First-principles data

Formula	Symmetry	Case	Theory	Remark	Result
diamond cubic Si	Fd-3m	Au on Si's site next to interstitial O, net spin 1 μB at charge 0 and 0 μB at charge -1	HSE06 + one-dimensional multiphonon theory	from an extrapolated curve; other routes probably dominate; such values missed their lab check badly, and real capture can be far faster	direct MPE hole capture cross section at 300 K (initial charge -1) 3.9e-22 cm²; direct MPE hole capture cross section at 450 K (initial charge -1) 4.1e-20 cm²; direct multiphonon hole capture coefficient at 300 K for the defect in charge state -1 6.1e-15 cm³/s; local Arrhenius activation energy of the cross-section for capturing a hole at charge -1, near 300 K 0.31 eV
periclase (MgO)	-	Ag_Mg center, total spin moment of 2 μB in the +1 charge state and 1 μB in the 0 charge state	HSE06 + one-dimensional multiphonon theory	other routes probably dominate; depends on where the coupling is taken; such values missed their lab check badly, and real capture can be far faster	direct MPE hole capture cross section at 300 K (initial charge 0) 1.6e-19 cm²; direct MPE hole capture cross section at 150 K (initial charge 0) 1.9e-19 cm²; direct MPE hole capture cross section at 450 K (initial charge 0) 1.6e-19 cm²; direct multiphonon hole capture coefficient at 300 K for the defect in charge state 0 1.2e-12 cm³/s; local Arrhenius activation energy of the cross-section for capturing a hole at charge 0, near 300 K 0.00 eV
zinc-blende SiGe	F4̄3m, cubic	(P_Ge–V_Si) defect complex, atomically ordered alloy, net magnetization 2 μB/cell (q = -1), 1 μB/cell (q = -2)	HSE06 + one-dimensional multiphonon theory	the spin is unsure; from an extrapolated curve; such values missed their lab check badly, and real capture can be far faster	σn(T = 300 K) for direct multiphonon capture of an electron at a defect of charge -1 1.5e-16 cm²; σn(T = 150 K) for direct multiphonon capture of an electron at a defect of charge -1 5.5e-17 cm²; σn(T = 450 K) for direct multiphonon capture of an electron at a defect of charge -1 2.1e-16 cm²; nonradiative electron capture coefficient at 300 K, direct multiphonon emission, for a center initially in charge state -1 3e-09 cm³/s; activation energy of the electron capture cross-section near 300 K, charge state -1 0.03 eV
InGaZnO₄	P2/m, monoclinic	(Al_Zn–V_In) defect complex, cation-ordered structure, In site coordinated by 6 O, average distance 2.19 Å, total magnetic moment 2 μB for q = 0 and 1 μB for q = -1	HISS + one-dimensional multiphonon theory with HSE06 coupling	one charge is never the lowest (negative U); the same atoms are lower as another defect; the spin is unsure; other routes probably dominate; such values missed their lab check badly, and real capture can be far faster	direct MPE hole capture cross section at 300 K (initial charge -1) 2e-16 cm²
alpha-quartz SiO₂	P3₂21, trigonal	(C_O–F_O) defect complex, total spin moment of 1 μB in the 0 charge state and 0 μB in the -1 charge state	HISS + one-dimensional multiphonon theory with HSE06 coupling	such values missed their lab check badly, and real capture can be far faster	σn(T = 300 K) for direct multiphonon capture of an electron at a defect of charge 0 1.9e-24 cm²
β-Ga₂O₃	C2/m, monoclinic	(Hf_Ga–V_Ga) defect complex, 4-fold O-coordinated Ga site (mean distance 1.84 Å) and 4-fold O-coordinated Ga site (mean distance 1.84 Å), total magnetic moment 1 μB for q = -1 and 0 μB for q = -2, metastable configuration for q = -2	HSE06 + one-dimensional multiphonon theory	it has rearranged away from the named sites; one charge is never the lowest (negative U); the carrier changes its orbital on the way; the host also self-traps holes; from an extrapolated curve; other routes probably dominate; such values missed their lab check badly, and real capture can be far faster	direct MPE hole capture cross section at 300 K (initial charge -2) 4e-15 cm²; direct MPE hole capture cross section at 150 K (initial charge -2) 2.9e-15 cm²; direct MPE hole capture cross section at 450 K (initial charge -2) 6.6e-15 cm²; direct multiphonon hole capture coefficient at 300 K for the defect in charge state -2 2.4e-08 cm³/s; local Arrhenius activation energy of the cross-section for capturing a hole at charge -2, near 300 K 0.03 eV
cubic Y₂O₃	-	Ni_Y center, Y site, CN = 6 (O), d_avg = 2.28 Å, M = 2 μB (q = -1), 1 μB (q = -2), metastable at q = -1	HISS + one-dimensional multiphonon theory with HSE06 coupling	one vibration describes it poorly; such values missed their lab check badly, and real capture can be far faster	σn(T = 300 K) for direct multiphonon capture of an electron at a defect of charge -1 1.9e-17 cm²
zinc-blende GaP	-	Cl_P center, total spin moment of 0 μB in the +2 charge state and 1 μB in the +1 charge state	HISS + one-dimensional multiphonon theory with HSE06 coupling	one charge is never the lowest (negative U); other routes probably dominate; such values missed their lab check badly, and real capture can be far faster	σn(T = 300 K) for direct multiphonon capture of an electron at a defect of charge +2 1.2e-22 cm²
anatase TiO₂	I4₁/amd, tetragonal	Sc_Ti center, total spin moment of 0 μB in the +1 charge state and 1 μB in the 0 charge state	r2SCAN + one-dimensional multiphonon theory with HSE06 coupling	the same atoms are lower as another defect; the spin is unsure; may be a broken-symmetry spin state; the carrier changes its orbital on the way; the host also self-traps holes; from an extrapolated curve; such values missed their lab check badly, and real capture can be far faster	direct MPE hole capture cross section at 300 K (initial charge 0) 1.4e-17 cm²
alpha-Al₂O₃	-	(C_Al–V_O) defect complex, net magnetization 0 μB (q = +3), 1 μB (q = +2), metastable geometry for q = +3	DD-r2SCAN + one-dimensional multiphonon theory with HSE06 coupling	one charge is never the lowest (negative U); the carrier changes its orbital on the way; from an extrapolated curve; other routes probably dominate; such values missed their lab check badly, and real capture can be far faster	σn(T = 300 K) for direct multiphonon capture of an electron at a defect of charge +3 4.2e-22 cm²
HfZrO₄	Pc, monoclinic	(W_Hf–Hᵢ) defect complex, total spin moment of 0 μB in the +3 charge state and 1 μB in the +2 charge state	r2SCAN + one-dimensional multiphonon theory with HSE06 coupling	the pair isn't bound at some charges; the host also self-traps holes; such values missed their lab check badly, and real capture can be far faster	direct MPE hole capture cross section at 300 K (initial charge +2) 4.3e-24 cm²
wurtzite GaN	-	(Mn_Ga–Sn_Ga) defect complex, total spin moment of 4 μB in the +1 charge state and 5 μB in the 0 charge state	r2SCAN + one-dimensional multiphonon theory with HSE06 coupling	other routes probably dominate; such values missed their lab check badly, and real capture can be far faster	σn(T = 300 K) for direct multiphonon capture of an electron at a defect of charge +1 8.4e-17 cm²
wurtzite ZnO	P6₃mc, hexagonal	P_O center, total spin moment of 1 μB in the +6 charge state and 0 μB in the +5 charge state	HSE06 + one-dimensional multiphonon theory	it has rearranged away from the named sites; the same atoms are lower as another defect; an unsure charge correction; one vibration describes it poorly; from an extrapolated curve; other routes probably dominate; such values missed their lab check badly, and real capture can be far faster	σn(T = 300 K) for direct multiphonon capture of an electron at a defect of charge +6 3.4e-22 cm²; σn(T = 150 K) for direct multiphonon capture of an electron at a defect of charge +6 5.4e-23 cm²; σn(T = 450 K) for direct multiphonon capture of an electron at a defect of charge +6 3.1e-21 cm²; nonradiative electron capture coefficient at 300 K, direct multiphonon emission, for a center initially in charge state +6 7.9e-15 cm³/s; activation energy of the electron capture cross-section near 300 K, charge state +6 0.11 eV
sphalerite (ZnS)	-	P_S center, total spin moment of 0 μB in the +3 charge state and 1 μB in the +2 charge state	HSE06 + one-dimensional multiphonon theory	it has rearranged away from the named sites; one charge is never the lowest (negative U); one vibration describes it poorly; from an extrapolated curve; other routes probably dominate; such values missed their lab check badly, and real capture can be far faster	σn(T = 300 K) for direct multiphonon capture of an electron at a defect of charge +3 5.6e-19 cm²; σn(T = 150 K) for direct multiphonon capture of an electron at a defect of charge +3 5.1e-20 cm²; σn(T = 450 K) for direct multiphonon capture of an electron at a defect of charge +3 4.2e-18 cm²; nonradiative electron capture coefficient at 300 K, direct multiphonon emission, for a center initially in charge state +3 1.5e-11 cm³/s; activation energy of the electron capture cross-section near 300 K, charge state +3 0.12 eV
monoclinic HfO₂	-	(Sn_Hf–Hᵢ) defect complex, net magnetization 0 μB (q = -1), 1 μB (q = -2), metastable geometry for q = -1	HSE06 + one-dimensional multiphonon theory	one charge is never the lowest (negative U); the pair isn't bound at some charges; from an extrapolated curve; such values missed their lab check badly, and real capture can be far faster	σn(T = 300 K) for direct multiphonon capture of an electron at a defect of charge -1 1.4e-16 cm²; σn(T = 150 K) for direct multiphonon capture of an electron at a defect of charge -1 3.2e-17 cm²; σn(T = 450 K) for direct multiphonon capture of an electron at a defect of charge -1 2.7e-16 cm²; nonradiative electron capture coefficient at 300 K, direct multiphonon emission, for a center initially in charge state -1 1.3e-09 cm³/s; activation energy of the electron capture cross-section near 300 K, charge state -1 0.05 eV
4H-SiC	P63mc	Mg on Si's site next to a vacancy of Si, on the quasi-cubic site of Si and the quasi-cubic site of Si, net spin 0 μB at charge 0 and 1 μB at charge -1, in a metastable form at charge 0	r2SCAN + one-dimensional multiphonon theory with HSE06 coupling	the same atoms are lower as another defect; may be a broken-symmetry spin state; from an extrapolated curve; near or past the s-wave limit, so it only shows fast capture; depends on where the coupling is taken; such values missed their lab check badly, and real capture can be far faster	direct MPE hole capture cross section at 300 K (initial charge -1) 1.7e-13 cm²
zinc-blende GaAs	F-43m	Sn on Ga's site next to a vacancy of As, net spin 0 μB at charge +2 and 1 μB at charge +1	DD-r2SCAN + one-dimensional multiphonon theory with HSE06 coupling	one charge is never the lowest (negative U); the carrier changes its orbital on the way; such values missed their lab check badly, and real capture can be far faster	direct MPE hole capture cross section at 300 K (initial charge +1) 2.9e-18 cm²
monoclinic ZrO₂	-	As_Zr center, total spin moment of 0 μB in the +1 charge state and 1 μB in the 0 charge state	r2SCAN + one-dimensional multiphonon theory with HSE06 coupling	one charge is never the lowest (negative U); the carrier changes its orbital on the way; from an extrapolated curve; other routes probably dominate; near or past the s-wave limit, so it only shows fast capture; such values missed their lab check badly, and real capture can be far faster	σn(T = 300 K) for direct multiphonon capture of an electron at a defect of charge +1 1.5e-14 cm²
beta-Si₃N₄	-	(V_N–Hᵢ) defect complex, N site, CN = 3 (Si), d_avg = 1.73 Å, M = 1 μB (q = +1), 0 μB (q = 0), metastable at q = 0	HISS + one-dimensional multiphonon theory with HSE06 coupling	one charge is never the lowest (negative U); a lower electronic state was found; such values missed their lab check badly, and real capture can be far faster	direct MPE hole capture cross section at 300 K (initial charge 0) 1.5e-18 cm²
diamond-cubic Ge	-	(As_Ge–C_Ge) defect complex, total spin moment of 0 μB in the +1 charge state and 1 μB in the 0 charge state	HSE06 + one-dimensional multiphonon theory	a lower electronic state was found; the pair isn't bound at some charges; other routes probably dominate; such values missed their lab check badly, and real capture can be far faster	direct MPE hole capture cross section at 300 K (initial charge 0) 6.9e-20 cm²; direct MPE hole capture cross section at 150 K (initial charge 0) 2.1e-20 cm²; direct MPE hole capture cross section at 450 K (initial charge 0) 8.8e-20 cm²; direct multiphonon hole capture coefficient at 300 K for the defect in charge state 0 1.3e-12 cm³/s; local Arrhenius activation energy of the cross-section for capturing a hole at charge 0, near 300 K 0.02 eV
cubic Sc2O3	Ia-3	N on O's site, net spin 1 μB at charge +4 and 2 μB at charge +3, in a metastable form at charge +3	DD-r2SCAN + one-dimensional multiphonon theory with HSE06 coupling	it has rearranged away from the named sites; one charge is never the lowest (negative U); from an extrapolated curve; other routes probably dominate; such values missed their lab check badly, and real capture can be far faster	σn(T = 300 K) for direct multiphonon capture of an electron at a defect of charge +4 7.6e-20 cm²
wurtzite AlN	-	Sb_N center, total spin moment of 1 μB in the +1 charge state and 0 μB in the 0 charge state	HSE06 + one-dimensional multiphonon theory	the carrier changes its orbital on the way; from an extrapolated curve; such values missed their lab check badly, and real capture can be far faster	direct MPE hole capture cross section at 300 K (initial charge 0) 9.1e-19 cm²; direct MPE hole capture cross section at 150 K (initial charge 0) 5.5e-19 cm²; direct MPE hole capture cross section at 450 K (initial charge 0) 2.2e-18 cm²; direct multiphonon hole capture coefficient at 300 K for the defect in charge state 0 8.4e-12 cm³/s; local Arrhenius activation energy of the cross-section for capturing a hole at charge 0, near 300 K 0.04 eV
bixbyite In2O3	Ia-3	Mg on In's site, on the In site with 6 O neighbours at a mean 2.19 Å, net spin 1 μB at charge 0 and 0 μB at charge -1, in a metastable form at charge -1	r2SCAN + one-dimensional multiphonon theory with HSE06 coupling	the same atoms are lower as another defect; the host also self-traps holes; from an extrapolated curve; near or past the s-wave limit, so it only shows fast capture; such values missed their lab check badly, and real capture can be far faster	direct MPE hole capture cross section at 300 K (initial charge -1) 6.8e-14 cm²
zinc-blende GaSb	F-43m	Sb on Ga's site, net spin 1 μB at charge +1 and 0 μB at charge 0	r2SCAN + one-dimensional multiphonon theory with HSE06 coupling	one charge would lose its carrier to a band; such values missed their lab check badly, and real capture can be far faster	σn(T = 300 K) for direct multiphonon capture of an electron at a defect of charge +1 7e-16 cm²
tetragonal SrTiO3	I4/mcm	Ir on Ti's site, net spin 2 μB at charge +1 and 1 μB at charge 0	HISS + one-dimensional multiphonon theory with HSE06 coupling	depends on the cell's size; may include a distortion of the host itself; from an extrapolated curve; depends on where the coupling is taken; such values missed their lab check badly, and real capture can be far faster	direct MPE hole capture cross section at 300 K (initial charge 0) 1.5e-18 cm²
cubic diamond (C)	-	Se_C center, net magnetization 1 μB (q = -1), 0 μB (q = -2), metastable geometry for q = -1	HSE06 + one-dimensional multiphonon theory	such values missed their lab check badly, and real capture can be far faster	σn(T = 300 K) for direct multiphonon capture of an electron at a defect of charge -1 9.5e-19 cm²; σn(T = 150 K) for direct multiphonon capture of an electron at a defect of charge -1 3e-20 cm²; σn(T = 450 K) for direct multiphonon capture of an electron at a defect of charge -1 5.2e-18 cm²; nonradiative electron capture coefficient at 300 K, direct multiphonon emission, for a center initially in charge state -1 1.6e-11 cm³/s; activation energy of the electron capture cross-section near 300 K, charge state -1 0.12 eV
hexagonal La₂O₃	P3̄m1, trigonal	Ti_La center, net magnetization 1 μB (q = 0), 0 μB (q = -1), metastable geometry for q = 0	HSE06 + one-dimensional multiphonon theory	the spin is unsure; a lower electronic state was found; one vibration describes it poorly; such values missed their lab check badly, and real capture can be far faster	σn(T = 300 K) for direct multiphonon capture of an electron at a defect of charge 0 9.5e-18 cm²; σn(T = 150 K) for direct multiphonon capture of an electron at a defect of charge 0 2e-19 cm²; σn(T = 450 K) for direct multiphonon capture of an electron at a defect of charge 0 3.9e-17 cm²; nonradiative electron capture coefficient at 300 K, direct multiphonon emission, for a center initially in charge state 0 1.1e-10 cm³/s; activation energy of the electron capture cross-section near 300 K, charge state 0 0.11 eV